First-principles data

Crystal	Space group	System	Theory	Remark	Result
Zn2 adsorbed on clean wurtzite ZnO(101̄0)	-	unreacted with the surface	GGA-PBEsol	the same calculation in r2SCAN+rVV10 missed its lab check	E(heaped or upright) − E(flat-lying) 0.40 eV
the reaction HiPr-amd* → iPr-amd* + H* on Al-terminated Ni2Al3(10-11)	-	HiPr-amd: N,N'-diisopropylacetamidine, iPr-amd: N,N'-diisopropylacetamidinate	harmonic transition-state theory on r2SCAN+rVV10//rev-vdW-DF2	the same calculation in rev-vdW-DF2 missed its lab check on barriers	log10 of the forward rate coefficient in s⁻¹ at 200 °C 4.3; log10 of the forward rate coefficient in s⁻¹ at 300 °C 5.9; log10 of the forward rate coefficient in s⁻¹ at 400 °C 7.1; log10 of the reverse rate constant in s⁻¹ at 300 °C, per site at unit coverages -2.0; log10 of the reactive sticking coefficient at 300 °C 0.0
vanadium impurity at the CSL Σ5 (210)[001] symmetric tilt boundary in fcc copper	-	area per solute atom of 0.86 nm²	r²SCAN	not checked against measurements	ΔE_seg,FS from substitutional bulk Cu, solute in as-cleaved position, negative if bound 0.10 eV
gallium arsenide (GaAs)	-	tin substitutional on gallium neighboring a copper substitutional on gallium, charge-state-specific ground-state geometry	HSE	-	lowest principal value of the force dipole tensor at defect charge q = 0 (positive when it dilates the crystal) -1.3 eV; median of the three elastic dipole tensor eigenvalues for the defect with charge 0 (positive when the crystal tends to expand) 4.6 eV; largest eigenvalue of the defect force-dipole tensor at charge 0 (positive when the defect expands the lattice) 4.9 eV
gallium nitride (GaN)	-	manganese substitutional on gallium neighboring an arsenic substitutional on nitrogen, spin-5/2 defect with charge -1 in a roughly C_3v configuration	PBEsol on HSE06 geometries	-	summed spin population Σρ(As) 0.08 electrons; summed spin population Σρ(Ga) 0.25 electrons; summed spin population Σρ(Mn) 4.17 electrons; summed spin population Σρ(N) 0.50 electrons
AlN(101̄0) slab with each top Al terminated by a single NH₂ and each top N by a single H	-	O atom (bonded to Mo; accepting an H bond from N; one of 2 alike) of intact adsorbed MoO2Cl2, adsorbed at a surface density of 1.08 × 10¹⁴ per cm²	HSE06 ΔSCF on r2SCAN+rVV10 geometries	its lab check passed, but had no case like this; less sure, as electrons probably drifted into a level that the hole pulls down	O 1s BE (vs. E_vac of the adsorbate-free surface, one-point calibration to experiment) 534.75 eV
near-interface H interstitial in the o-HfO₂(100)/a-SiO₂ stack	-	6.4 Å into the amorphous SiO2 from interface 1, bonded to 1 O at charge +1, bonded to 1 Si at charge -1, Fermi level at the VBM of orthorhombic HfO2, against H2 molecules	HISS	one site in one model; its depth differs with its charge; not checked against measurements	defect formation energy E_f for q = -1 6.87 eV
cyclo[C(CC)CHCHCHCH] adsorbed on the (110) face of Mo carrying an O precoverage of 10.7 per nm²	-	1.12 nm² of surface per periodic cell	optB88-vdW//rev-vdW-DF2	the same calculation in rev-vdW-DF2 missed its lab check on clean surfaces; the layer rearranges into a higher form than its reference, and a lower one may exist; the layer has a lower arrangement that the search missed	formation energy with CH₄(g) and H₂(g) as reference states 8.37 eV; adsorption energy relative to that on the clean surface (positive = destabilized) 2.43 eV
amorphous ternary oxide containing indium and zinc in a mole ratio of 2 to 1	-	O atom (neighbours Zn at 2.02 Å (which has 4 O), In at 2.20 Å (6 O), In at 2.20 Å (5 O), In at 2.34 Å (6 O)), defect-free, melt-quenched sample 6, broadened by 1 eV, energy scale aligned to the experimental peak of ZnO	LAK with a full core hole on r2SCAN geometries	not checked against measurements; a learned potential made the glass	σ_peak (O K-edge absorption, 1st of 3 peaks) 1.09 Mb; oxygen K-edge photoabsorption cross section at peak 2 of 3 0.82 Mb; O K-edge absorption cross section at the 3rd of 3 peaks 0.67 Mb
molybdenum mononitride (MoN)	Pnma	interstitial oxygen atom, kick-out configuration with O on the N site, in equilibrium with 1 bar O₂, provided no compound precipitates	r2SCAN+rVV10 on rescaled r2SCAN geometries	not checked against measurements; the defect's cell may have distorted, which slightly raises its energy; the lowest interstitial has a host atom off its site, which may take a high barrier to reach; in the undisturbed crystal it would dissolve less, bind to vacancies much more strongly and perhaps move faster	log₁₀ ceq (dissolved O atoms per host atom, T = 100 °C) -15.9; log₁₀ ceq (dissolved O atoms per host atom, T = 400 °C) -10.8; log₁₀ ceq (dissolved O atoms per host atom, T = 800 °C) -8.4
ordered AlSb₀.₇₅As₀.₂₅	P4̄3m	fluorine substitutional on arsenic, chemically ordered alloy	HSE	a charge may not be stable; spin-orbit coupling matters here, and is left out	trap level Et − Ev (0/2-) 1.20 eV; trap depth Ec − Et (0/2-) 0.22 eV
a-In–Ga–Zn–O with cation ratio In:Ga:Zn = 4:2:3	-	Zn atom (bonded to 4 O; 3.45 Å from the defect) at an O vacancy (charge 0; the missing O was bonded to 1 In, 1 Ga and 2 Zn; nearest metals Ga at 1.5 Å, Zn at 1.7 Å, Zn at 2.1 Å, In at 2.4 Å and Zn at 3.4 Å)	HSE06 on r2SCAN geometries	such values missed their lab check; a learned potential made the glass	C_Q(⁶⁷Zn) 7.2 MHz
rutile tin dioxide	-	silicon substitutional on tin, total magnetic moment 1 μB for q = +1 and 0 μB for q = 0	DD-r2SCAN	such values missed their lab check	ΔE_rel at q = +1, initial geometry q = 0 1.15 eV; Huang–Rhys S of the final charge state +1 after a vertical transition at the geometry of charge state 0 35; effective phonon energy ħΩ in charge state +1, along the +1/0 configuration coordinate 27 meV; ΔE_rel at q = 0, initial geometry q = +1 1.43 eV; Huang–Rhys S of the final charge state 0 after a vertical transition at the geometry of charge state +1 42; effective phonon energy ħΩ in charge state 0, along the +1/0 configuration coordinate 30 meV
Si vacancy with added 3 H near the interface of HfSiO₄ on Si(001)	-	top interface HfSiO₄/Si(001), no. 1, 3.1 Å on the Si side	HISS	one site in one model; shallow levels aren't counted	stable charge state at the Si VBM 1 e; stable charge state at the Si CBM -1 e
gallium phosphide (GaP)	-	interstitial hydrogen atom neighboring a phosphorus vacancy, charge -1, spin 1/2, about Cs symmetry, nucleus: P with 4 Ga at 2.35 to 2.39 Å, 2.39 Å from the atom with the most spin, mean of 2 alike	DD-PBE0 on HSE06 geometries	-	spin-up minus spin-down electron count in the atom's Voronoi cell 0.053 electrons
Al/Rh-terminated RhAl(110) with one Al atom 2.2 Å below the surface replaced by Sc	-	-	r2SCAN+rVV10 on rescaled rev-vdW-DF2 geometries	the same calculation in rev-vdW-DF2 missed its lab check on pure metals	substitution energy of Sc for Al relative to bulk Sc and bulk Al 0.22 eV; energy change on moving the impurity to this site from an equivalent site 4.3 Å below the surface -0.01 eV